compound  space group  system  theory  remark  E_surf [J/m²]
Zr3Bi2H4  I4/mmm  (001) surface  r2SCAN+rVV10  -  0.39
barium zinc nitride (Ba2ZnN2)  Ibam, orthorhombic  (100) surface  r2SCAN+rVV10  -  0.46
Hf3Nb2Ga3 intermetallic  P63/mcm, hexagonal  (11-21) surface  r²SCAN  -  2.32
L12 YPt3  Pm-3m  (111) surface  PBE  -  1.53
Co2P  Fm-3m  (331) surface, no spin  PBE  -  2.09
(100)-oriented CsCl-type RuSi surface  -  -  PBE  -  1.82
(111)-oriented Nb3Sb4Te3 surface  Im-3m, cubic  -  r²SCAN  -  0.79
BaRhIn3 intermetallic  Pm-3m, cubic  (100) surface  r²SCAN  -  0.65
(111)-oriented KSiHS surface  Pnma, orthorhombic  -  r2SCAN+rVV10  -  0.51
RaBaPt2Si2  P21  (101) surface  r²SCAN  -  0.83
(110)-oriented ordered Mg0.5Cd0.5Ag surface  Fm-3m, cubic  -  PBE  -  0.77
thorium gold germanide (ThAuGe)  P63/mmc, hexagonal  (10-11) surface  r2SCAN+rVV10  -  1.50
MgPd2Ga intermetallic  Fm-3m, cubic  (110) surface  r²SCAN  -  1.12
actinium aluminum nitride (AcAlN2)  P3121, trigonal  (10-11) surface  r2SCAN+rVV10  may be polar  2.03
(211)-oriented B2 RhAl surface  Pm-3m, cubic  -  r²SCAN  -  2.28
Ac3Sn intermetallic  Pm-3m, cubic  (111) surface  PBE  -  0.66
(110)-oriented W2O2Se5 surface  C2/c, monoclinic  -  r2SCAN+rVV10  perhaps lowered by a distortion  0.39
ScHf2As3Se6  P-31m  (0001) surface  r²SCAN  -  0.04
(112)-oriented tetragonal GeS2 surface  I-42d, tetragonal  -  r2SCAN+rVV10  -  0.59
(001)-oriented orthorhombic LaInO3 surface  Pnma, orthorhombic  -  r2SCAN+rVV10  -  1.43
RhPb2 intermetallic  I4/mcm, tetragonal  (100) surface  PBE  -  0.51
BaY3In4 intermetallic  P4/mmm, tetragonal  (001) surface, another cut  PBE  -  0.69
LaNiBi2  P4/nmm  (101) surface, no spin  r²SCAN  -  0.66
LaRh intermetallic  Pm-3m, cubic  (210) surface  r2SCAN+rVV10  perhaps lowered by a distortion  1.10